At the r²SCAN+rVV10 level, an N atom (in C10H28N5Ta; bonded to 2 C and Ta; N-C 1.45 to 1.46 Å, N-Ta 2.01 Å; one of 3 alike) of reacted Ta(NMe2)5 (split into C10H28N5Ta (on Ir and O) and 2 × H (on Ir)) on Ir(111)-(2×2)-O (θ = 1/4, fcc sites) (adsorption density 0.98 nm⁻²) (remark: other products may be lower) shows a vertical distance above the highest heavy atom of the adsorbate-free surface of 3.0 Å.

At the r²SCAN level, Si-doped polar orthorhombic Hf0.5Zr0.5O2 (Pca2₁) with Si on 6.25% of cation sites ((001) epitaxial film, -2% biaxial strain, alloy modeled by one Hf15Zr15Si2O64 SQS) (remark: not checked against measurements) shows a mean static dielectric constant at fixed strain of 24.2, an εzz^S (static, z along the film normal) of 29.0, a mean high-frequency relative permittivity of 4.77, a static dielectric constant for E ∥ a (long axis), clamped cell of 18.4, a b-axis static k value at fixed strain of 25.1 and a static dielectric constant parallel to the polarization axis c at constant strain of 29.0.

According to PBEsol on HSE06 geometries, a vacancy of O next to a vacancy of O in hexagonal La2O3 (P-3m1) (charge +1, spin 1/2, on the O site with 6 La at a mean 2.73 Å and the O site with 4 La at a mean 2.39 Å, about Cs symmetry) has a combined contribution of all lanthanum atoms to the net spin magnetisation of 0.77 electrons and a combined contribution of all oxygen atoms to the net spin magnetisation of 0.23 electrons.

According to scalar-relativistic ωB97M-V, a two-atom system of uncharged Al and Fe in free space (lowest-lying state found, measured from the free-atom dissociation limit) (remark: not checked against measurements) has a potential energy of interaction with the atoms 1.6 Å apart of 3.776 eV, a potential energy of interaction with the atoms 1.8 Å apart of 1.197 eV, a potential energy of interaction with the atoms 2 Å apart of -0.436 eV and a potential energy of interaction with the atoms 2.2 Å apart of -1.068 eV.

According to r²SCAN+rVV10, zinc blende AlN (stress-free) has an effective coordination number of aluminum of 4.0, a mean interatomic distance from Al to its bonded neighbors of 1.890 Å, an effective coordination number of nitrogen of 4.0 and a mean interatomic distance from N to its bonded neighbors of 1.890 Å.

According to HSE06 on r²SCAN geometries, an O atom (neighbours In at 2.13 Å (which has 5 O), In at 2.16 Å (6 O), In at 2.20 Å (4 O), In at 2.32 Å (5 O); 3.13 Å from the defect) at an O vacancy (charge +1; the missing O was bonded to 3 In and 1 Zn; nearest metals Zn at 1.9 Å, In at 2.1 Å, In at 2.6 Å, In at 2.6 Å and In at 3.2 Å) in amorphous In-Ga-Zn-O (In:Ga:Zn = 2:1:3) (remark: a learned potential made the glass; it may ionize in a larger cell; this form is never the stable one in HSE06) has a s-like net spin within the atom's PAW radius of 0.007 electrons and a np↑ − np↓ within the atomic PAW sphere of 0.048 electrons.

According to DD-PBE0 on HSE06 geometries, the N_{As}–V_{Ga} center in ZB GaAs (charge -2, spin 1/2, about C1 symmetry, nucleus: Ga with 4 As at 2.44 to 2.47 Å, 2.44 Å from the atom with the most spin) has a net spin within the atom's Voronoi cell of 0.009 electrons.

At the r²SCAN+rVV10 level, a freestanding ZrO2 membrane with (011) faces and 8 cation layers, derived from the polar oIII polymorph (Pca2_1) (polar axis along c, 4 H2O adsorbed on each surface per 38 Å² cell) (remark: not checked against measurements) shows a mean metal–OH distance for OH bonded to 3 metal atoms at the positive polar face of 2.27 Å, a mean Bader charge of μ_3-OH on the face at the positive end of the polarization of -0.70 e, a mean Bader charge of H2O bound to no cations (at the polarization's positive face) of 0.00 e, a mean bond distance to the cation for 1-coordinate H2O on the positively polarised face of 2.36 Å and a mean net charge from Bader analysis of H2O with 1 cation neighbour on the polarisation's positive face of 0.00 e.

According to ωB97M-V/C-PCM//B3LYP-D4, F⁻-induced scission of the Ge-H bond of GeH(GeH3)2-H (a Ge model cluster) in water (microsolvated by 4 additional H2O, c(etchant) = 1 mol/L, direct path without an adduct) (remark: this method missed its lab check; the change with temperature is unreliable; ωB97M-V's barriers for Ge and SiGe are far above those from measured etch rates) has a log10 of the reaction rate per bond in 1/s from the Eyring equation at 80 °C with 1 M etchant of -13.7.

At the BEEF-vdW + harmonic transition-state theory on rescaled rev-vdW-DF2 geometries and vibrations level, inward diffusion of C at the Rh(110) surface (1.6 C atoms/nm², from its most stable site on the surface to that up to 2.15 Å deep) shows a log₁₀ rate constant (s⁻¹) at 200 °C of 4.7, a log₁₀ rate constant (s⁻¹) at 300 °C of 6.2 and a log₁₀ rate constant (s⁻¹) at 400 °C of 7.2.

According to r²SCAN+rVV10, P_N at the 180° domain wall parallel to (21-30) in hexagonal wurtzite AlN (IDB* inversion domain boundary, kinks every 2½ unit cells, wall step by motion of these kinks, defect charge 0, 1 defect per 82 Å² of wall) has a shortest bond distance around P at the energetically preferred domain-wall site of 2.18 Å, a Bader charge on P at the lowest-energy domain-wall site of -2.37 e, a shortest bond length of P in the energetically favoured domain of 2.18 Å and a net Bader charge of P in the lower-energy domain of -2.37 e.

At the HSE06 level, a vacancy of As beside a vacancy of As in free-standing monolayer arsenene (buckled honeycomb) (remark: depends on the cell's size; not checked against measurements) shows an E_form of the neutral state, As-rich limit (μ_As = bulk As) of 2.56 eV and a formation energy when neutral (with As from the monolayer itself) of 2.51 eV.

At the HSE06 level, Li2ZnSi (P63/mmc) (r2SCAN structure) shows a resistivity–mean free path product for transport along a, constant-λ approximation of 36.3 ×10⁻¹⁶ Ω m², a ρλ along the c axis at constant λ of 152 ×10⁻¹⁶ Ω m² and a ρλ product (constant mean free path, from the direction-averaged conductivity) of 48.6 ×10⁻¹⁶ Ω m².

According to ωB97M-V//ωB97X-D3(BJ), the reactant complex of the gas-phase protolysis Ir(C2H4)2Cp + HCl → Ir(C2H4)2Cl + CpH (multiplicity: singlet) (remark: not checked against measurements) has a 298 K enthalpy referenced to the isolated reactants of -31.0 kJ/mol.

At the r²SCAN-D4//ωB97X-D3(BJ) level, the gas-phase ligand exchange Ru(C2H5)Cp(CO)2 + SiCl4 → RuCpCl(CO)2 + SiCl3CH2CH3 (remark: not checked against measurements) shows a ΔH of reaction at 298 K of -17.4 kJ/mol.

At the harmonic transition-state theory on rev-vdW-DF2 level, MoF5* dissociation to MoF4* + F* at the (321) surface of molybdenum (remark: this method missed its lab check on barriers; it probably has a faster way to split) shows a log10(kf/s⁻¹) at 200 °C of 12.3, a log10(kf/s⁻¹) at 300 °C of 12.4, a log10(kf/s⁻¹) at 400 °C of 12.4, a log10 of the reverse rate constant in s⁻¹ at 300 °C, per site at unit coverages of -0.6 and a log10 of the reactive sticking coefficient at 300 °C of 0.0.

At the r²SCAN+rVV10//rev-vdW-DF2 level, the reaction TiCpCl3* + H* → TiCl3* + CpH* on Si-terminated C49-TiSi2(021) (axes a < c < b) (remark: this method puts whole depositions too far uphill; the surface itself rearranges) shows a surface reaction energy ΔE, each adsorbate in its own cell of -0.40 eV.

According to HSE06 + transition-state theory with r²SCAN prefactors, an O vacancy in amorphous In-Ga-Zn oxide (In:Ga:Zn = 1:3:6) (154-atom sample no. 5) (remark: a learned potential made the glass; not checked against measurements) has a base-10 logarithm of the defect diffusivity in cm²/s at 100 °C in the +2 charge state of -22.8, a base-10 logarithm of the defect diffusivity in cm²/s at 200 °C in the +2 charge state of -18.2, a base-10 logarithm of the defect diffusivity in cm²/s at 300 °C in the +2 charge state of -15.2 and a base-10 logarithm of the defect diffusivity in cm²/s at 400 °C in the +2 charge state of -13.1.

According to transition-state theory on r²SCAN+rVV10, tetrakis(dimethylamido)hafnium adsorbed on a full inhibitor layer of 1,3-diisopropylimidazol-2-ylidene (bound by IiPr → C9H15N2* + ½ H2; 1.3 per nm²) on bare (110) face of tungsten (A = 1.48 nm² per cell) (remark: not checked against measurements; the reference layer relaxed to a lower form; with estimated vibrations) has an Arrhenius Ea for molecular desorption at 250 °C of 1.00 eV, a base-10 logarithm of the Arrhenius A factor for non-dissociative desorption in s⁻¹ at 250 °C of 19.1, a decadic logarithm of the molecular desorption rate constant in s⁻¹ at 150 °C of 7.2, a decadic logarithm of the molecular desorption rate constant in s⁻¹ at 250 °C of 9.5 and a decadic logarithm of the molecular desorption rate constant in s⁻¹ at 350 °C of 11.0.

At the r²SCAN level, a Ga atom (neighbours O at 1.84, 1.84, 1.85 and 1.90 Å; nearest metal Ga at 3.17 Å; 4.08 Å from the defect) at an O vacancy (charge +1; the missing O was bonded to 3 Ga; nearest metals Ga at 1.6 Å, Ga at 1.8 Å, Ga at 2.1 Å, Ga at 3.2 Å and Ga at 3.9 Å) in amorphous In-Ga-O with In:Ga = 1:5 (remark: not checked against measurements; a learned potential made the glass; this method's Ga and In couplings were 30 to 70% too small in two measured radicals; the isotropic part lacks core polarization; this form is never the stable one in HSE06) shows an isotropic hyperfine parameter for ⁶⁹Ga of 71.1 MHz, a ⁶⁹Ga hyperfine tensor principal component with the smallest absolute value of 67.6 MHz, an intermediate-magnitude principal value of the ⁶⁹Ga hyperfine tensor of 67.7 MHz and a largest-magnitude principal value of the ⁶⁹Ga hyperfine tensor of 78.1 MHz.

At the ωB97M-V//ωB97X-D3(BJ) level, I⁻ production by DEA to gas-phase ReI5 with ReI4 as the neutral fragment (remark: not checked against measurements) shows a thermodynamic energy threshold E_thr at 0 K of -1.72 eV.

According to r²SCAN+rVV10, an F atom (in BF2; bonded to B; one of 2 alike) of reacted BF3 (split into BF2 (on O) and F (on Si)) on dried amorphous SiO2, with strained, exposed Si and 1.4 free OH per nm² (coverage 0.69 per nm²) (remark: one small patch, and a learned potential made the glass; the surface is metastable, as it has a lower form; other products may be lower) has a fluorine–boron bond length of 1.32 Å and a vertical distance above the highest heavy atom of the adsorbate-free surface of -0.9 Å.

At the rev-vdW-DF2 level, the band of the antisymmetric Ru-C stretch of CH bonded to two C and Ru (mixed with the skeletal bend at CH bonded to two C and Ru; one mode per cell) at the reacting site after the step Si-H* + RuCp2 → Si-Ru(C5H5)* + CpH on (2×1)-reconstructed Si(100) surface with each dimer atom capped by a single H (in-plane cell area of 1.2 nm²) (remark: the product may have lower forms) shows a harmonic frequency of 373 cm^-1.

According to ωB97M(2)//PBE0-D3(BJ), the gas-phase reaction SnBr4 + H2S → SnBr3(SH) + HBr (remark: not checked against measurements; the barrier from the reactants' complex may be much higher) has a one-step enthalpic barrier at 298 K, measured from the isolated reactants of 93.1 kJ/mol.